Calculated properties

At the r2SCAN level, an N vacancy near the SiO2/polar-Al0.25Ga0.75N interfaces (5.8 Å into Al0.25Ga0.75N from interface 2, N-face Al0.25Ga0.75N (000-1) / SiO2, mixed 2 Al, 2 Ga coordination) (remark: one site in one model; includes a wider rearrangement of the stack; not converged with the cell's size; an unsure charge correction; the same calculation in HSE06 missed its lab check) shows an energy of the +3/+1 transition level relative to the valence-band edge of Al0.25Ga0.75N of 0.27 eV. According to r2SCAN on r2SCAN+rVV10 geometries, an N atom (in a molecule with no bond to the surface; bonded to 3 C; one of 2 alike) of intact adsorbed 1,3-dimethylimidazol-2-ylidene on Si(100)-(2×1):H,OH with one of each on every dimer and all OH along the same edge of the row (surface concentration Γ = 0.85 nm⁻²) (remark: the surface is metastable, as it has a lower form; at best metastable, as a reacted form is lower) has a Bader charge on N in the ground state of -1.35 e. At the rev-vdW-DF2 on r2SCAN+rVV10 geometries level, one H2 molecule in vitreous ZnSnO3 (lowest-energy site in one cell, centered 2.29 Å from the nearest atom of the pristine glass, shortest contact H–O 2.16 Å) (remark: not checked against measurements; a learned potential made the glass; for the intact gas, which may also react with the glass; a lower site may be missing) shows a dissolution energy (referenced to the free gas, negative if favorable) of 0.51 eV. According to r2SCAN+rVV10//rev-vdW-DF2, the reaction SiCl4* → SiCl3* + Cl* on Co/Si-terminated CoSi(100) precovered with 3.4 CO per nm² (1.17 nm² cell) (remark: the same calculation in rev-vdW-DF2 missed its lab check on clean surfaces' barriers; DFT didn't follow the whole path; the slab's lower magnetic state isn't used) has an activation energy from the adsorbed reactant of 0.55 eV and a transition-state destabilisation relative to the clean surface, both energies referenced to the gas (positive = less stable) of -0.29 eV. At the PBEsol level, the band of the C-H stretch of CH3 bonded to N (the 4th highest in wavenumber of 6 such; 2 modes per cell) at the reacting site after the step Hf(NMe2)4 → Hf(NMe2)3* + NMe2* on AlN(10-10) (bare) (in-plane cell area of 0.9 nm²) (remark: not checked against measurements; the product may have lower forms) shows an IR intensity per cell with the field normal to the surface of 23 km/mol. According to CCSD(T)//ωB97X-D3(BJ), the gas-phase dissociation GaCl2(NEtMe) → GaCl(NEtMe) + Cl (remark: not checked against measurements) has an energy required to break the bond at T = 0 K of 4.38 eV. At the optB86b-vdW on r2SCAN geometries level, Si migration by the vacancy mechanism in OsAl (Pm-3m) (starting from Si on Os's site and a vacancy of Os, whose lowest pair has Si moved to Al's site, rich limits set by the pure elements or spontaneous vacancies, ignoring other compounds) (remark: the same calculation in r2SCAN missed its lab check; an upper bound; diffusion in real samples may be far faster) shows a diffusion activation energy at the equilibrium vacancy concentration under Os-rich conditions of 2.93 eV and a diffusion activation energy at the equilibrium vacancy concentration under Al-rich conditions of 2.19 eV. At the ωB97X-D3(BJ) level, the transition state of the gas-phase ligand exchange Ti(N(CH3)2)3Cp + AlCl3 → Ti(N(CH3)2)3Cl + AlCpCl2 (reaction path with 2S+1 = 1) shows a breaking Ti–C bond length of 2.50 Å, a Ti–C Mayer BO (bond being broken) of 0.51, a breaking Al–Cl bond length of 2.21 Å, an Al–Cl Mayer BO (bond being broken) of 0.86, a r(Ti–Cl) for the bond being formed of 2.99 Å and a BO_Mayer(Ti–Cl) of the forming bond of 0.29. At the DD-PBE0 on HSE06 geometries level, a Ti–Sr defect pair (Ti_Hf–Sr_Hf) in m-HfO2 (charge -1, spin 1/2, about C1 symmetry, nucleus: Ti with 6 O at 1.84 to 2.17 Å, part of the defect, 2.85 Å from the atom with the most spin) (remark: not checked against measurements; this charge is never the stable one) shows a ⁴⁷Ti QCC of -22.5 MHz. At the PBEsol on r2SCAN geometries level, In on Ta's site in amorphous Ta50N32O18 (mean over sites) (remark: not checked against measurements; a learned potential made the glass; sites were chosen for an easy hop of the host's atom) shows a migration energy for exchange with a neighbouring Ta vacancy of 1.15 eV. At the rev-vdW-DF2 with HSE06 band edges level, substitutional Ta on the Al site in Al8As7Sb (F-43m) (ordered alloy, 16e Wyckoff site, 4-fold As coordination, average bond length 2.48 Å, chemical potentials of the pure elements) (remark: not checked against measurements) shows a formation energy ΔEf with the Fermi level at the center of the bandgap of 2.99 eV and a most stable charge state with the Fermi level at midgap of 1 e. According to PBEsol ΔSCF on r2SCAN+rVV10 geometries, a surface Pd atom (bonded to H and 9 Pd; level with the adsorbate-free surface's top heavy atom; one of 5 alike) beside reacted SiH2Cl2 (split into Cl2Si (on Pd) and 2 × H (on Pd)) on bare Pd(111) slab (surface concentration Γ = 0.95 nm⁻²) (remark: its lab check passed, but had no case like this; other products may be lower) has a BE(Pd 3d5/2) relative to the Fermi edge with single-line experimental calibration of 335.03 eV and a Pd 3d5/2 binding energy shift relative to the substrate peak of -0.06 eV. According to PBEsol, a perfect crystal of hcp Ru (strained in tension perpendicular to (21-30) at 0 K, lateral lattice vectors frozen, shear not allowed, minimal cell and hence no slip, tensile stress > 0) has a normal stress at 0% elongation of 0.1 GPa, a normal stress at 3% elongation of 16.7 GPa, a normal stress at 6% elongation of 28.8 GPa, a normal stress at 9% elongation of 37.3 GPa, a normal stress at 12% elongation of 43.0 GPa and a normal stress at 15% elongation of 46.4 GPa. According to HSE06 on r2SCAN+rVV10 geometries, a bilayer of GaSe-type Ga2SSe (Se-Ga-Ga-S from the bottom) on SnS2 in AbC AbbA stacking (atomic planes listed from the bottom, A/B/C for anions, layers strained to share one in-plane unit cell) (remark: not checked against measurements) has a calculated band-gap energy of 1.44 eV. At the HSE06-D3(BJ)//r2SCAN+rVV10 level, the reaction Si(SiH3)4(g) + H* → Si(SiH3)3* + SiH4(g) (exchange with a surface group; the two bonds swap partners) at a surface Ge atom on H-covered Ge(001)-2×1 (2.56 nm² cell) (remark: not checked against measurements) shows a binding energy before reaction (negative if bound) of -0.82 eV and a reaction energy from separated reactants to separated products of -0.99 eV. At the DD-r2SCAN level, substitutional Zn on the Si site in 4H-CSi (h Si site, moment 2 μB for q = 0 and 1 μB for q = -1, metastable structure for q = 0 and -1) (remark: the spin is unsure) shows a (0/−1) thermodynamic transition level above the valence band edge of 0.87 eV and a (0/−1) thermodynamic transition level below the conduction band edge of 2.64 eV. According to r2SCAN+rVV10, an isolated slab with 6 metal-atom layers built from bulk P21/c ZrO2 in the (001) orientation (2×1 surface cell, unpassivated surfaces, 2 Y_Zr and 1 V_O per 54 Å² supercell, dopants in the central layers of the slab) (remark: not checked against measurements; the doped film is only metastable) has an average bond-vector distortion on doping, cation layer 1 from the surface, two-face average of 0.16 Å, an average bond-vector distortion on doping, cation layer 2 from the surface, two-face average of 0.29 Å and an average bond-vector distortion on doping, cation layer 3 from the surface, two-face average of 0.46 Å. At the r2SCAN on r2SCAN+rVV10 geometries level, a free-standing (111) film of 6 cation layers cut from polar orthorhombic (Pca21) ZrO2 (polar axis c, with 1 × (OH⁻ added on the positive face and H⁺ added on the negative face), doped with 2 Gd for Zr and 1 O vacancy per 46 Å² cell, dopants in the outermost cation layer at the polarization's negative face) (remark: not checked against measurements; includes a lasting rearrangement of the host) shows an energy of solution of bixbyite Gd2O3 with formation of monoclinic ZrO2 of -0.465 eV per Gd. According to harmonic transition-state theory on rev-vdW-DF2, the elementary step Al(N(CH3)2)2Cl* → Al(N(CH3)2)2* + Cl* over the Al–Ru-terminated (110) surface of RuAl (remark: this method missed its lab check on barriers) has a log10 of the forward rate constant in s⁻¹ at 200 °C of 9.5, a log10 of the forward rate constant in s⁻¹ at 300 °C of 10.1, a log10 of the forward rate constant in s⁻¹ at 400 °C of 10.5, a log10 of the reverse rate coefficient in s⁻¹ per surface site at 300 °C, for unit coverages of the reacting species of 12.8 and a reactive sticking coefficient at 300 °C (log10) of 0.0. At the HSE06 at r2SCAN's lattice level, a C–As defect pair (C_As–As_Ga) in AsGa (+1 charge state, C_3v configuration) shows a bond length r(C–As) at the defect centre (64-site cell, one-point Brillouin-zone sampling) of 2.020 Å. According to LAK on r2SCAN geometries, an O atom (bonded to 2 In and 1 Ga; 3.13 Å from the defect) at an O vacancy (charge +2; the missing O was bonded to 2 In and 2 Ga; nearest metals In at 2.1 Å, Ga at 2.2 Å, In at 2.2 Å, Ga at 2.5 Å and Ga at 3.7 Å) in amorphous In-Ga oxide (In:Ga = 2:1) (remark: such values missed their lab check; a learned potential made the glass) has a nuclear quadrupole coupling constant C_Q of ¹⁷O of 5.23 MHz. At the TASK level, V_O near the interface of orthorhombic HfO2 with its (100) face on amorphous SiO2 (0.6 Å from interface 1 in a-SiO2, coordinated by 1 Hf and 1 Si) (remark: one site in one model; the same calculation in HSE06 missed its lab check) shows a trap energy above the o-HfO2 valence band maximum, +2/0 transition of 3.13 eV. At the r2SCAN level, an O atom (bonded to 1 In and 2 Ga; 3.97 Å from the defect) at interstitial H (charge -1; as H on metal; nearest metals Ga at 1.6 Å, In at 2.5 Å, Ga at 2.7 Å, Ga at 2.8 Å and In at 3.5 Å) in In-Ga-O in the amorphous phase (In:Ga at. ratio 1:2) (remark: not checked against measurements; a learned potential made the glass; usually not the lowest form at this charge; includes a lasting rearrangement of the glass; without the cell's charged background, about 0.2 eV higher per unit of positive charge; with the core hole its sign may differ) shows an initial-state contribution to the O 1s binding energy shift from the average over O atoms in the defect-free film of -0.72 eV and a ΔEB(O 1s, initial state) with respect to the same site in the defect-free cell of -0.04 eV. According to HSE06 + one-dimensional multiphonon theory, the In self-interstitial in InP (total magnetic moment 1 μB for q = +2 and 0 μB for q = +1) (remark: other routes probably dominate; such values missed their lab check badly, and real capture can be far faster) has a direct NMP electron capture cross section, 300 K, charge state +2 of 4.6e-16 cm², a direct NMP electron capture cross section, 150 K, charge state +2 of 1.4e-16 cm², a direct NMP electron capture cross section, 450 K, charge state +2 of 1.1e-15 cm², a Cn (300 K, direct multiphonon capture, defect charge q = +2 before capture) of 1.9e-08 cm³/s, an Ea of the electron capture cross section around 300 K, defect initially in charge state +2 of 0.06 eV and a σp (direct multiphonon, 300 K, q = +1) of 4.4e-24 cm². According to transition-state theory on PBEsol with r2SCAN+rVV10's prefactor, an isolated manganese adatom on the (111) surface of gold subjected to 1.5% tensile biaxial strain (remark: not checked against measurements; the prefactor is assumed, and may be tenfold off) has an exchange rate per path with a surface atom at 25 °C of 210 s⁻¹, an exchange rate per path with a surface atom at 100 °C of 23000 s⁻¹, an exchange rate per path with a surface atom at 250 °C of 4.7e+06 s⁻¹ and an exchange rate per path with a surface atom at 400 °C of 9e+07 s⁻¹. At the r2SCAN level, an O atom (bonded to 4 In; 3.41 Å from the defect) at interstitial H (charge -1; as a hydroxyl; nearest metals In at 2.6 Å, In at 2.7 Å, In at 2.7 Å, In at 2.9 Å and In at 3.5 Å) in amorphous-phase In2O3 (remark: such values missed their lab check; a learned potential made the glass; it may ionize in a larger cell; metals trap two of the electrons, and in HSE06 such forms are almost never as stable as charge +1; includes a lasting rearrangement of the glass) shows a nuclear quadrupole coupling constant C_Q of ¹⁷O of -1.43 MHz and an EFG tensor asymmetry of 0.65. At the ωB97M-V/SMD//B3LYP-D4 level, aqueous Si-Si bond cleavage of Si(OH)2-Si by F⁻ plus NH4⁺, ten-atom silicon cage capped with H, edge site, as on the (100) face (cluster model) (3 extra explicit H2O, [preassociated etchant] = 1 M, associative mechanism) (remark: this method missed its lab check) shows an activation free energy at 25 °C (largest rise from the reactants or any earlier minimum) of 33.2 kJ mol⁻¹ and a log10(k_Eyring/s⁻¹) per bond at 25 °C with 1 mol/L pre-associated etchant of 7.0. According to rev-vdW-DF2, the band of the Ru-C stretch of CH bonded to two C and Ru (2 modes per cell) at the reacting site after the step N-H* + RuCp2 → N-Ru(C5H5)* + CpH on β-Si3N4(0001) surface terminated with 6.0 NH2 and 6.0 NH per nm² (in-plane cell area of 1.5 nm²) (remark: such values missed their lab check in r2SCAN+rVV10; the product may have lower forms; less sure, as it couples to atoms that were held) has an intensity-weighted average harmonic wavenumber of 440 cm⁻¹. At the r2SCAN level, cleavage along a (111) plane doped with Au at Ir sites in Ir (Fm-3m) (Γ_Au = 3.91 nm⁻² (1 per 4 primitive 2D cells), cell charge q = 0, cleaved between atomic planes spaced by 2.22 Å) (remark: not checked against measurements) shows an ideal work of separation to form two relaxed surfaces of 4.13 J m⁻². According to ωB97M-V/C-PCM//B3LYP-D4, Ga–O bond scission in Ga(OH)2(H2O)-OGa(OH)2(H2O), a molecular model of Ga2O3, via acidic hydrolysis with H3O⁺ in water (reactants plus 3 explicit H2O, etchant conc. 1 M, hydrolysis route) (remark: this method missed its lab check; includes the metal's uptake of water; the metal may hold too few waters; forms with a further bridge, which can be much lower, were left out) has a complexation free energy at 25 °C (reactant complex minus separated reactants) of -36.0 kJ mol⁻¹, a G(TS) − ΣG(isolated reactants) for Ga–O bond cleavage at 25 °C of 16.6 kJ mol⁻¹ and a ΔGPC relative to isolated reactants (T = 25 °C) of -14.4 kJ mol⁻¹. At the r2SCAN level, the Mn-Ti complex formed by replacing two Cu atoms with one Mn and one Ti in Cu (Fm-3m) (108-site supercell, pair separation 4.40 Å, lattice-site separation 4.37 Å, 2 common host neighbors) shows a relaxation volume difference ΔΩ_rel (pair minus sum of isolated defects) of -0.2 Å^3, a maximum host-atom displacement of 0.05 Å, a q_Bader(Mn) of 0.72 e, a d_min(Mn-Cu) of 2.55 Å, an offset Δr(Mn) from the lattice site of 0.02 Å and a q_Bader(Ti) of 1.38 e. At the r2SCAN+rVV10//rev-vdW-DF2 level, OH adsorbed on Rh(111) precovered with 1.3 hfac per nm² (1.57 nm² cell, hfac: hexafluoroacetylacetonate) (remark: the same calculation in rev-vdW-DF2 missed its lab check on clean surfaces; the slab's lower magnetic state isn't used; the clean surface's cell may differ in width) shows a change in E_ads with respect to the pristine surface (positive = less strongly bound) of -0.13 eV.